Calculated properties

SiH2Cl2* dissociation to SiH2Cl* + Cl* over F-precovered (15.4 nm⁻²), Si-terminated C54-TiSi2(111) (1.36 nm² cell) was studied in rev-vdW-DF2 (remark: this method missed its lab check on clean surfaces' barriers; the layer has a lower arrangement that the search missed; the surface itself rearranges; counts from the reactant's rearranged layer; may include a further rebuilding of the surface), where its saddle-point energy with respect to the gaseous reactant equals 1.24 eV.